DFT results

When As on N's site next to Fe on Ga's site in wurtzite GaN in P63mc (charge -1, spin 2, about C1 symmetry, nucleus: Fe with 3 N at 1.98 to 2.08 Å and 1 As at 2.31 Å, part of the defect and with the most spin) is calculated with hybrid DFT (HSE06), the net spin on the atom (in its Voronoi cell) is 3.536 electrons, the net s spin on the atom (in its PAW sphere) is 0.025 electrons, the net p spin on the atom (in its PAW sphere) is 0.063 electrons and the net d spin on the atom (in its PAW sphere) is 3.358 electrons.

We ran hybrid DFT (HSE06) on Ti replacing Hf (TiHf) in ferroelectric orthorhombic HfO2 (charge +1, spin 1/2, about C1 symmetry, nucleus: Hf with 7 O at 2.03 to 2.26 Å, 2.26 Å from the atom with the most spin) (remark: a lower, rearranged state exists; the electron may be partly the host's own) and found that its net spin on the atom (in its Voronoi cell) is -0.004 electrons and its net d spin on the atom (in its PAW sphere) is -0.005 electrons.

We ran PBEsol on HSE06 geometries on B on Ga's site next to a vacancy of Ga in zinc-blende GaAs in F-43m (charge -1, spin 1, about Cs symmetry, nucleus: Ga with 4 As at 2.44 to 2.50 Å, 4.32 Å from the atom with the most spin, mean of 2 alike) and found that its net spin on the atom (in its Voronoi cell) is 0.011 electrons.

When Nb replacing Ga (NbGa) in 3C-GaP (charge +1, spin 1/2, about D2d symmetry, nucleus: Nb with 4 P at 2.42 Å, part of the defect and with the most spin) is calculated with hybrid DFT (HSE06), the net spin on the atom (in its Voronoi cell) is 0.828 electrons, the net s spin on the atom (in its PAW sphere) is 0.008 electrons, the net p spin on the atom (in its PAW sphere) is 0.004 electrons and the net d spin on the atom (in its PAW sphere) is 0.689 electrons.

We ran r²SCAN on HSE06 geometries on Sc on Sn's site in rutile SnO2 in P42/mnm (charge 0, spin 1/2, about Cs symmetry, nucleus: Sn with 6 O at 2.05 to 2.07 Å, 4.84 Å from the atom with the most spin, mean of 2 alike) and found that its net spin on the atom (in its Voronoi cell) is -0.001 electrons.

We ran r²SCAN on HSE06 geometries on the La-H pair (La_Hf–H_i) in zircon-type HfSiO4 (charge +2, spin 1, about C1 symmetry, nucleus: La with 8 O at 2.33 to 2.47 Å and 1 H at 2.65 Å, part of the defect, 4.78 Å from the atom with the most spin) (remark: the defect's images may have set the spin's place) and found that its net spin on the atom (in its Voronoi cell) is 0.010 electrons.

When the B-O pair (BSi–ON) in Si2N2O in Cmc21, No. 36 (charge +1, spin 1/2, about C1 symmetry, nucleus: Si with 1 O at 1.60 Å and 3 N at 1.69 to 1.82 Å, 1.82 Å from the atom with the most spin) is calculated with r²SCAN on HSE06 geometries, the net spin on the atom (in its Voronoi cell) is -0.008 electrons.

When the F-La pair (FO–LaHf) in ordered Hf0.5Zr0.5O2 in Pc, No. 7 (polar orthorhombic phase, Hf and Zr in alternate (001) planes, charge +1, spin 1/2, on the O site with 1 Hf and 2 Zr at a mean 2.11 Å, about C1 symmetry, nucleus: F with 2 Zr at 2.12 to 2.21 Å and 1 La at 2.45 Å, part of the defect, 3.41 Å from the atom with the most spin) is calculated with hybrid DFT (HSE06) (remark: a lower, rearranged state exists), the net spin on the atom (in its Voronoi cell) is 0.000 electrons.

When C on N's site next to Ge on Al's site in wurtzite AlN in P63mc (charge -1, spin 1/2, about Cs symmetry, nucleus: C with 1 Ge at 1.91 Å and 3 Al at 1.93 to 1.95 Å, part of the defect, 1.91 Å from the atom with the most spin) is calculated with DD-PBE0 on HSE06 geometries (remark: this charge is never the stable one), the net spin on the atom (in its Voronoi cell) is 0.003 electrons.

We ran PBEsol on HSE06 geometries on the Hf-vacancy pair (HfAl–VAl) in alpha-Al2O3 (charge 0, spin 1, about C1 symmetry, nucleus: Hf with 6 O at 1.90 to 2.25 Å, part of the defect, 3.48 Å from the atom with the most spin) and found that its net spin on the atom (in its Voronoi cell) is 0.000 electrons.

When the Al-N pair (AlLa–NO) in A-type La2O3 (charge 0, spin 1/2, on the O site with 6 La at a mean 2.73 Å, about Cs symmetry, nucleus: La with 6 O at 2.38 to 2.75 Å and 1 N at 2.70 Å, 2.7 Å from the atom with the most spin, mean of 2 alike) is calculated with hybrid DFT (HSE06) (remark: this charge is never the stable one), the net spin on the atom (in its Voronoi cell) is -0.002 electrons and the net d spin on the atom (in its PAW sphere) is -0.003 electrons.

We ran hybrid DFT (HSE06) on F on C's site next to vanadium (V, which isn't a vacancy) on Si's site in 4H-SiC in P63mc (4H polytype, charge +1, spin 3/2, on the hexagonal site of C and the quasi-cubic site of Si, about C1 symmetry, nucleus: Si with 4 C at 1.85 to 1.89 Å, 3.08 Å from the atom with the most spin) (remark: this charge is never the stable one; a state with opposed spins is lower; the ground state is unsure) and found that its net spin on the atom (in its Voronoi cell) is 0.019 electrons, its net s spin on the atom (in its PAW sphere) is 0.006 electrons, its net p spin on the atom (in its PAW sphere) is 0.007 electrons and its net d spin on the atom (in its PAW sphere) is 0.001 electrons.

When the Sn-vacancy pair (SnGe–VSi) in zinc blende Si0.5Ge0.5 (an ordered alloy, charge +1, spin 1/2, about Cs symmetry, nucleus: Si with 4 Ge at 2.39 to 2.40 Å, 2.4 Å from the atom with the most spin, mean of 2 alike) is calculated with hybrid DFT (HSE06) (remark: sensitive to the k-mesh), the net spin on the atom (in its Voronoi cell) is 0.037 electrons, the net s spin on the atom (in its PAW sphere) is 0.001 electrons, the net p spin on the atom (in its PAW sphere) is 0.011 electrons and the net d spin on the atom (in its PAW sphere) is 0.003 electrons.

We ran PBEsol on HSE06 geometries on the Ge-H pair (Ge_Y–H_i) in cubic Y2O3 in Ia-3, No. 206 (charge +1, spin 1/2, on the Y site with 6 O at a mean 2.28 Å, about C1 symmetry, nucleus: Y with 6 O at 2.22 to 2.33 Å, 3.71 Å from the atom with the most spin) (remark: this charge is never the stable one) and found that its net spin on the atom (in its Voronoi cell) is 0.010 electrons.

When the O-S pair (OP–SP) in zinc blende InP (charge +1, spin 1/2, about Cs symmetry, nucleus: In with 4 P at 2.55 to 2.58 Å, 7.05 Å from the atom with the most spin, mean of 2 alike) is calculated with r²SCAN on HSE06 geometries (remark: this charge is never the stable one), the net spin on the atom (in its Voronoi cell) is 0.007 electrons.

We ran PBEsol on HSE06 geometries on a substitutional Ag dopant (AgGe) in α-Ge (at the measured lattice, charge -2, spin 1/2, about Cs symmetry, nucleus: Ge with 4 Ge at 2.44 to 2.45 Å, 3.99 Å from the atom with the most spin, mean of 3 alike) (remark: probably depends on the cell's size; sensitive to the k-mesh) and found that its net spin on the atom (in its Voronoi cell) is 0.019 electrons.